alpha-GaN, boron–nitrogen defect pair (B_Ga–N_i), charge +1, Cs symmetry, local vibrational mode: the 2nd highest of 8 | PBEsol at r2SCAN's lattice | harmonic wavenumber: 798 1/cm
InGaZnO4 [P2/m], Hf on In's site next to a vacancy of Ga, with its cations ordered, on the In site with 6 O neighbours at a mean 2.19 Å, net spin 0 μB at charge +2 and 1 μB at charge +1, in a metastable form at charge +2 and +1 | HISS (remark: the same atoms are lower as another defect; the spin is unsure; may be a broken-symmetry spin state; an unsure charge correction; this method missed its lab check) | transition level ε(2+/+) measured from the VBM: 1.30 eV | transition level ε(2+/+) measured down from the CBM: 2.75 eV